Within r2SCAN, VTa₅C₆ (#12) is found to have a volume of 10.9 Å³ per atom.